Calculated properties

Crystal	Space group	Theory	Density [g/cm^3]	Average nearest-neighbor distance ⟨d$_{NN}$⟩ [angstrom]	Unit-cell parameter a [angstrom]	Unit-cell parameter c [angstrom]	⟨d$_{NN}$⟩ (Ta site, 10-fold coordination) [angstrom]
YMn3Ta3Ge6	P6mm, No. 183	PBEsol	9.771	2.560	5.388	8.329	2.731